Calculated properties

compound  symmetry  case  theory  remark  result
cubic gallium monophosphide  -  substitutional Tc on the Ga site, charge -1, spin 1/2, about C3v symmetry, nucleus: P with 4 Ga at 2.35 to 2.37 Å, 6.02 Å from the atom with the most spin, mean of 3 alike  HSE  -  spin density integrated over the atom's Voronoi cell 0.018 electrons; Ns↑ − Ns↓ in the atom's PAW sphere 0.004 electrons; integrated p spin density inside the atomic PAW sphere 0.008 electrons
ferroelectric orthorhombic hafnia  -  Hf-site Zr adjacent to Hf-site Zr (Zr_Hf–Zr_Hf), charge -1, spin 1/2, about C1 symmetry, nucleus: Zr with 7 O at 2.08 to 2.40 Å, part of the defect, 3.23 Å from the atom with the most spin  r²SCAN on HSE06 geometries  the electron may be partly the host's own  spin density integrated over the atom's Voronoi cell 0.280 electrons
diamond cubic silicon  Fd3̄m  substitutional Pt impurity adjacent to a substitutional S impurity (Pt_Si–S_Si), charge -1, spin 1/2, about Cs symmetry, nucleus: Pt with 4 Si at 2.35 to 2.79 Å and 1 S at 2.40 Å, part of the defect and with the most spin  PBEsol on HSE06 geometries  this charge is never the stable one  spin density integrated over the atom's Voronoi cell 0.166 electrons
bixbyite indium(III) oxide  -  In-site Pd (Pd_In), charge 0, spin 1/2, on the In site with 6 O at a mean 2.18 Å, about Ci symmetry, nucleus: Pd with 6 O at 2.06 to 2.27 Å, part of the defect and with the most spin  PBEsol on HSE06 geometries  -  spin density integrated over the atom's Voronoi cell 0.554 electrons